Crystal  Space group  Theory  Result
Sc6GaAs2Se3  No. 12  r2SCAN  magnitude of C_Q(As) 3.80 MHz; maximum arsenic nuclear quadrupole resonance (NQR) frequency 1.97 MHz
InCrF4  C2/c  r²SCAN+U  DOS effective mass m_d* of the conduction band 3.4 m_e; conduction band effective density of states N_c at 300 K 1.6e+20 per cm³; spacing of the two lowest conduction bands in the spin channel of the CBM 0.50 eV; effective mass (holes) 0.96 m_e; m_h* (DOS) 2.0 m_e; N_v at 300 K 7.1e+19 per cm³
KV10S16  P2/c  r2SCAN  electron occupation of the 3p subshell per potassium atom 6.0; mean energy of the filled potassium 3p states measured from the Fermi level -13.94 eV; electron occupation of the 3d subshell per vanadium atom 3.7; mean energy of the filled vanadium 3d states measured from the Fermi level -2.38 eV; electron occupation of the 3p subshell per sulfur atom 4.6; mean energy of the filled sulfur 3p states measured from the Fermi level -3.70 eV
NiCr2Se4  No. 12  r²SCAN shifted to the HSE06 gap  theoretical blueshift of the absorption onset from the bandgap 0.05 eV; direct absorption edge (α = 10 μm⁻¹) 1.23 eV; coefficient of direct absorption for 589 nm light 38 per μm; η_max of an ideal 0.5 μm thick solar cell (direct transitions only) 30.2 %